orthorhombic Ba2CuGa7 (space group No. 35), Ge_Ga defect (site 1 of 5), 1 in 21; DFT-HSE06 (remark: doubtful); N(E) within ~0.4 eV of EF: 0.284 states/eV per atom
tetragonal Zr4Ti7VMo4 (space group No. 139), middle pair; HISS; N(E) within ~0.4 eV of EF: 0.973 states/eV per atom
Mg3Ga (space group P-6m2); MS0 (remark: doubtful); N(E) within ~0.4 eV of EF: 0.402 states/eV per atom
CuPd5AuSn (space group Amm2); DFT (LDA); N(E) within ~0.4 eV of EF: 0.508 states/eV per atom
triclinic Ag3In2Sb2 (space group No. 2); MS0 (remark: doubtful: the cells may differ in a second way, such as a distortion that only some of them made, so their differences needn't come from the stated change); N(E) within ~0.4 eV of EF: 0.340 states/eV per atom
χ-WCo3, Ti_W defect, 1 in 6; vdW-DF-cx; N(E) within ~0.4 eV of EF: 0.923 states/eV per atom; degree of spin polarisation around EF: -1.44 %; net spin magnetisation per cell: 1.183 Bohr magnetons; largest local magnetic moment (spin contribution): 0.080 Bohr magnetons
tetragonal Fe6GaGe (space group No. 123); optB88-vdW; N(E) within ~0.4 eV of EF: 0.678 states/eV per atom; degree of spin polarisation around EF: -47.34 %; largest local magnetic moment (spin contribution): 2.304 Bohr magnetons
trigonal HfTi3C2 (space group No. 164), neutral Ti_Hf defect, 36-atom cell; DFT-PBEsol; N(E) within ~0.4 eV of EF: 0.839 states/eV per atom
hexagonal MgPd2Ga (space group No. 194), neutral Pd_Ga defect, 32-atom cell; DFT-PBEsol; N(E) within ~0.4 eV of EF: 0.397 states/eV per atom
trigonal Ca3AuAl3Ge2 (space group No. 157), neutral Al_Ca defect, 27-atom cell; DFT-HSE06; N(E) within ~0.4 eV of EF: 0.195 states/eV per atom
Mg2MnRh3 (space group P4/mmm), neutral Mg vacancy, 24-atom cell; DFT-r2SCAN; N(E) within ~0.4 eV of EF: 0.798 states/eV per atom; degree of spin polarisation around EF: -2.22 %; net spin magnetisation per cell: 0.206 Bohr magnetons; largest local magnetic moment (spin contribution): 3.953 Bohr magnetons
trigonal Sc3Ag4Ge2 (space group No. 157), neutral V_Ag defect (12-fold site), 27-atom cell; r2SCAN+SOC; N(E) within ~0.4 eV of EF: 0.496 states/eV per atom